DFT results

A complex of a B-for-Al substitution and a Li-for-Al substitution in AlN (charge -1, spin 1/2, about C1 symmetry, nucleus: Al with 4 N at 1.86 to 1.96 Å, 1.96 Å from the atom with the most spin) was studied in HSE (remark: the isotropic part lacks core polarization), where its ²⁷Al Fermi contact coupling A_iso equals -23.8 MHz and its b(²⁷Al) = (A∥ − A_iso)/2 equals 1.01 MHz.